Crystal & Space group & Case & Method & Remark & Reduction of the lattice thermal conductivity at 300 K [%] & Added thermal resistivity at 300 K [m K/kW] \\
\hline
wurtzite GaN & - & Na$_\text{Ga}$ defect, orientation-averaged, defect charge +1, spin moment 3 μ$_{B}$, concentration 1·10²⁰ cm⁻³, neglecting scattering by free electrons and holes & r2SCAN + T-matrix and Boltzmann transport & this method missed its lab check on dopants that give free carriers; the defect's scattering is probably a little low; leaves out scattering by the defect's spin or reorientation; the change in the bonds probably reaches beyond the atoms calculated; sensitive to a small gap between the defect's levels & 65 & 7.7 \\
c-BN & - & Mg$_\text{i}$ defect, 1 × 10²⁰ neutral defects per cubic centimeter & r2SCAN + T-matrix and Boltzmann transport & this method missed its lab check & 70 & 2.8 \\
zinc-blende InAs & - & W$_\text{In}$ defect, defect conc. 1E20/cm3, q = +1, 2 unpaired e⁻, excl. free-carrier scattering & PBEsol (partly with r2SCAN force constants) + T-matrix and Boltzmann transport & the same calculation in r2SCAN missed its lab check on dopants that give free carriers; the defect's scattering is probably a little low; leaves out scattering by the defect's spin or reorientation; the host's gap nearly or wholly closes in this functional & 32 & 23 \\
cubic ZnTe & - & Ge$_\text{Zn}$ defect, 1 × 10²⁰ neutral defects per cubic centimeter & HSE06 (partly with r2SCAN force constants) + T-matrix and Boltzmann transport & the same calculation in r2SCAN missed its lab check; from a small supercell, whose images affect the defect strongly & 59 & 81 \\
monoclinic Ga$_{2}$O$_{3}$ & - & Si$_\text{i}$ defect, defects of charge +4 at 1×10²⁰ cm⁻³, no scattering by free electrons or holes, mean over crystal directions & r2SCAN + T-matrix and Boltzmann transport & this method missed its lab check on dopants that give free carriers; the defect's scattering is probably a little low; probably a little high, from the phonon mesh; rough, as a distortion around the defect is nearly unstable & 50 & 53 \\
tetragonal GeO$_{2}$ & - & W$_\text{Ge}$ defect, defects of charge +2 at 1×10²⁰ cm⁻³, no scattering by free electrons or holes, mean over crystal directions & HSE06 (partly with r2SCAN force constants) + T-matrix and Boltzmann transport & the same calculation in r2SCAN missed its lab check on dopants that give free carriers; the defect's scattering is probably a little low & 32 & 9.1 \\
zinc-blende InP & F-43m & interstitial Ni, charge +1, 1 unpaired electron, no free-carrier scattering, 1e20 defects/cm³ & PBEsol (partly with r2SCAN force constants) + T-matrix and Boltzmann transport & the same calculation in r2SCAN missed its lab check on dopants that give free carriers; the defect's scattering is probably a little low; leaves out scattering by the defect's spin or reorientation; from a small supercell, whose images affect the defect strongly; sensitive to a small gap between the defect's levels & 61 & 30 \\